Calculated properties

At the r2SCAN+rVV10 level, rhombohedral MgIn2Se4 [R-3m] shows a cv at 298 K of 0.291 J g⁻¹ K⁻¹. According to r2SCAN, Ca3Ce2ZrN6 [C2/m] has a cv at 298 K of 0.438 J g⁻¹ K⁻¹. At the r2SCAN+rVV10 level, orthorhombic Lu(OH)2Cl [Pnma] shows a cv at 298 K of 0.400 J g⁻¹ K⁻¹. At the r2SCAN level, CsK2Sc(PO4)2 [P-3m1] shows a cv at 298 K of 0.565 J g⁻¹ K⁻¹. According to r2SCAN, orthorhombic PdF4 [Fdd2] has a cv at 298 K of 0.544 J g⁻¹ K⁻¹. According to r2SCAN+rVV10, hexagonal Na6MnTe4 [P63mc] has a cv at 298 K of 0.378 J g⁻¹ K⁻¹. At the r2SCAN+rVV10 level, monoclinic KGdGeS4 [P21] shows a cv at 298 K of 0.401 J g⁻¹ K⁻¹. According to r2SCAN+U+rVV10, O1-CoO2 [P-3m1] has a cv at 298 K of 0.549 J g⁻¹ K⁻¹. At the r2SCAN level, orthorhombic LaMg2VN4 [Pmn21] shows a cv at 298 K of 0.499 J g⁻¹ K⁻¹. At the r2SCAN+rVV10 level, SeO2 [P42/mbc] shows a cv at 298 K of 0.507 J g⁻¹ K⁻¹. According to r2SCAN, K3Ta3Si2O13 [P-62m] has a cv at 298 K of 0.420 J g⁻¹ K⁻¹. At the r2SCAN+rVV10 level, orthorhombic Ba3SnTeS4 [Cmcm] shows a cv at 298 K of 0.270 J g⁻¹ K⁻¹.